Computed values

| Formula | Space group | System | Theory | Remark | Result |
|---|---|---|---|---|---|
| ZrCuAuZn | F-43m | - | HSEsol | - | density of states N(E) averaged over approximately E_F ± 0.2 eV 0.268 states/eV per atom; Fermi-surface average of v_F 6.110 10⁵ m/s |
| Al2GaAs3 | Immm, no. 71 | - | GFN1-xTB (tight binding) | - | minimum optical phonon frequency ω_min at the Γ point (imaginary modes negative) 90.69 1/cm |
| PtFeSrP2 | I-4m2, no. 119 | - | DFT (PBEsol) | - | V/N 17.3 Å3/atom |
| Ta5Pd2 | I4/mmm | +2.4% biaxial strain in the (001) plane, other dimensions held | DFT (r2SCAN) | - | density of states N(E) averaged over approximately E_F ± 0.2 eV 0.866 states/eV per atom; energy relative to the unstrained structure 26.99 meV per atom; direction-averaged in-plane stress σ_ip (positive for tension) 9.805 GPa |
| Ga2NiRhCa | I-4m2, no. 119 | - | DFT (PBEsol) | - | V/N 17.0 Å3/atom |
| AlMgCa | P-62m, no. 189 | - | DFT (r2SCAN) | doubtful | density of states N(E) averaged over approximately E_F ± 0.2 eV 0.509 states/eV per atom |
| wurtzite-derived Zn2SbN3 | Cmc2_1, no. 36 | - | r2SCAN+D3(BJ) | doubtful: it includes the strain energy of another functional's geometry | ΔH_f 0.00 eV atom⁻¹ |
| Mg2Cd2HgSe5 | Imm2 | - | DFT (PBEsol) | - | transverse sound velocity v_t of the polycrystalline aggregate 1.680 km/s; Θ_D (elastic) 186.8 K |
| NiSc2In2 | Fmmm, no. 69 | - | DFT (PBEsol) | - | V/N 19.7 Å3/atom |
| MoHf2N3 | Immm, no. 71 | - | hybrid DFT (HSE06) | without LO-TO splitting | ω_max(Γ) 592 1/cm |
| Pt2KP2 | I4/mmm, no. 139 | - | DFT (r2SCAN) | - | density ρ 7.453 g cm⁻³; mean NN distance 2.625 Å; cell length a 4.232 Å; unit-cell parameter c 12.22 Å; average nearest-neighbor distance at the 4-coordinate Pt site 2.389 Å |
| LiY2AuO2Te2 | P-4m2 | +1.6% uniaxial strain along [100] | hybrid DFT (HSE06) | - | minimum optical phonon frequency ω_min at the Γ point (imaginary modes negative) 32.30 1/cm |
| PbBrI | P2_1/m, no. 11 | biaxially strained by +2% in the (100) plane, cell otherwise fixed | hybrid DFT (HSE06) | - | calculated band gap E_g 3.15 eV |
| RuRb4O4 | C2/m, no. 12 | strained +3.38% in shear between [100] and [010] | DFT (r2SCAN) | - | magnetic moment per atom 0.22 Bohr magnetons per atom |
| BiBaSbO6 | P312, no. 149 | - | DFT (r2SCAN) | - | average lattice thermal conductivity at 300 K 4.937 W m⁻¹ K⁻¹; phonon thermal conductivity perpendicular to the c-axis at 300 K 5.828 W m⁻¹ K⁻¹; lattice thermal conductivity κ_L along c at 300 K 3.156 W m⁻¹ K⁻¹; orientation-averaged phonon thermal conductivity at 300 K for isotopically pure material 4.953 W m⁻¹ K⁻¹ |
| TaLi3S4 | P-43m, no. 215 | - | DFT (PBEsol) | - | calculated band gap E_g 3.17 eV |
| Co2Mo | Immm, no. 71 | biaxially strained by +3% in the (001) plane | r2SCAN+rVV10 | - | magnetic moment per atom 0.86 Bohr magnetons per atom |
| Sr3Mg2CoO6 | C2 | - | DFT (r2SCAN) | - | m_e* 0.58 m0 |
| PdPtSn2S8 | P-1 | - | rVV10 | doubtful: it relaxed to a cell whose proportions differ from the given one's by over 8% | ΔH_f -0.46 eV atom⁻¹ |
| Bi2Cu2LaBa | P-3m1, no. 164 | - | DFT (r2SCAN) | - | ΔH_f -0.68 eV atom⁻¹ |
| InHg2AgSe4 | I-42m, no. 121 | biaxially strained by -1% in the (001) plane | HISS | - | V/N 28.1 Å3/atom |
| Cu2CsF3 | Immm, no. 71 | - | DFT (r2SCAN) | without LO-TO splitting | ω_max(Γ) 486 1/cm |
| PbSnGe4 | Imm2, no. 44 | - | PET-OMAD-S (machine-learned potential) | - | G_Hill 19.55 GPa; VRH-averaged elastic modulus E 51.76 GPa; isotropic Poisson ratio (VRH) 0.324; aggregate compressional wave velocity V_P 3.466 km/s; transverse sound velocity v_t of the polycrystalline aggregate 1.769 km/s; Θ_D (elastic) 195.9 K |
| Ni2V2GeSi | P4mm, no. 99 | - | DFT (r2SCAN) | - | density ρ 7.087 g cm⁻³; mean NN distance 2.351 Å; cell length a 3.454 Å; unit-cell parameter c 6.283 Å; average nearest-neighbor distance at the 13-coordinate V site 2.773 Å |